crystal & symmetry & system & theory & result \\
\hline
Sc3SeS2 & Immm & (001) surface, 16.7 Å film & optB86b-vdW & average DOS within approximately ±0.2 eV of the Fermi level 0.690 states/eV per atom \\
(11-20)-oriented ULi2N2 surface & P-3m1, No. 164 & slab thickness = 5.2 Å & DFT (PBEsol) & average DOS within approximately ±0.2 eV of the Fermi level 0.890 states/eV per atom; spin polarisation near the Fermi level 79.39 %; maximum local spin moment 0.765 Bohr magnetons \\
HfSTe & Pm, No. 6 & two-dimensional (2D) nanosheet, 1L nanosheet & DFT-LDA & average DOS within approximately ±0.2 eV of the Fermi level 0.153 states/eV per atom \\
(001)-oriented NiZrSi surface & P4/nmm, No. 129 & slab thickness = 19.0 Å & DFT (r2SCAN) & average DOS within approximately ±0.2 eV of the Fermi level 0.523 states/eV per atom \\
(0001)-oriented Pt3V surface & P63/mmc, No. 194 & slab thickness = 6.7 Å & AM05 & average DOS within approximately ±0.2 eV of the Fermi level 0.805 states/eV per atom; spin polarisation near the Fermi level 28.35 %; maximum local spin moment 0.761 Bohr magnetons \\
(001)-oriented Ca8PN4 surface & F-43m, No. 216 & slab thickness = 5.2 Å & vdW-DF-C09 & average DOS within approximately ±0.2 eV of the Fermi level 0.215 states/eV per atom \\
Al3ZnCa3Ge2 & P-62m, No. 189 & - & BEEF-vdW & average DOS within approximately ±0.2 eV of the Fermi level 0.339 states/eV per atom \\
TiNi2Si3 & I4/mmm & (101) surface, 11.0 Å film & DFT (PBEsol) & average DOS within approximately ±0.2 eV of the Fermi level 0.473 states/eV per atom \\
(11-20)-oriented CuCo5 surface & P-6m2, No. 187 & slab thickness = 6.2 Å & DFT (r2SCAN) & average DOS within approximately ±0.2 eV of the Fermi level 0.795 states/eV per atom; spin polarisation near the Fermi level -61.94 %; maximum local spin moment 2.103 Bohr magnetons \\
CsCo2P2 & I4/mmm & (100) surface, 7.3 Å film & DFT-LDA & average DOS within approximately ±0.2 eV of the Fermi level 0.705 states/eV per atom; spin polarisation near the Fermi level -11.65 %; maximum local spin moment 0.411 Bohr magnetons \\
Fe2Pd3Ni & C2/m & - & hybrid DFT (HSE06) & average DOS within approximately ±0.2 eV of the Fermi level 0.283 states/eV per atom; spin polarisation near the Fermi level -35.13 %; maximum local spin moment 3.619 Bohr magnetons \\
Zn4Ag3Rh & P4/mmm, No. 123 & - & DFT-LDA & average DOS within approximately ±0.2 eV of the Fermi level 0.256 states/eV per atom \\
IrNiCu2 & P4mm & (110) surface, 3.7 Å film & HSE12s & average DOS within approximately ±0.2 eV of the Fermi level 0.281 states/eV per atom; spin polarisation near the Fermi level -24.93 %; maximum local spin moment 1.606 Bohr magnetons \\
(11-20)-oriented Pd2HfP2 surface & P-3m1, No. 164 & slab thickness = 7.8 Å & DFT-LDA & average DOS within approximately ±0.2 eV of the Fermi level 0.556 states/eV per atom \\
(10-10)-oriented CrV2B6 surface & P6/mmm, No. 191 & slab thickness = 4.4 Å & DFT (r2SCAN) & average DOS within approximately ±0.2 eV of the Fermi level 0.400 states/eV per atom; spin polarisation near the Fermi level 11.77 %; maximum local spin moment 0.968 Bohr magnetons \\
SnPdAu2 & I-4m2, No. 119 & - & OFR2 & average DOS within approximately ±0.2 eV of the Fermi level 0.450 states/eV per atom; average Fermi velocity 6.986 10⁵ m/s \\
(001)-oriented IrNbB3 surface & Cmcm, No. 63 & slab thickness = 9.5 Å & DFT (PBEsol) & average DOS within approximately ±0.2 eV of the Fermi level 0.244 states/eV per atom \\
Ru2RhPt & P4mm & - & OFR2 & average DOS within approximately ±0.2 eV of the Fermi level 1.112 states/eV per atom; average Fermi velocity 4.769 10⁵ m/s \\
Au5In2Sb2 & P-3m1 & - & BEEF-vdW & average DOS within approximately ±0.2 eV of the Fermi level 0.424 states/eV per atom \\
(110)-oriented La4Mg3Ge surface & P4/mmm, No. 123 & slab thickness = 8.3 Å & r²SCAN+SOC & average DOS within approximately ±0.2 eV of the Fermi level 0.913 states/eV per atom \\
(110)-oriented Ir2MnHf3 surface & P4/mmm, No. 123 & slab thickness = 9.2 Å & HSE03 & average DOS within approximately ±0.2 eV of the Fermi level 0.315 states/eV per atom; spin polarisation near the Fermi level -6.04 %; maximum local spin moment 4.205 Bohr magnetons \\
(001)-oriented Mo2WO6 surface & P42/mnm, No. 136 & slab thickness = 16.2 Å & DFT (r2SCAN) & average DOS within approximately ±0.2 eV of the Fermi level 0.176 states/eV per atom \\
(101)-oriented Au2SiTe4 surface & I-42m, No. 121 & slab thickness = 15.6 Å & DFT (PBEsol) & average DOS within approximately ±0.2 eV of the Fermi level 0.581 states/eV per atom \\
(100)-oriented IrFe2 surface & C2/m, No. 12 & slab thickness = 16.7 Å & BEEF-vdW & average DOS within approximately ±0.2 eV of the Fermi level 1.068 states/eV per atom; spin polarisation near the Fermi level -5.94 %; maximum local spin moment 2.940 Bohr magnetons \\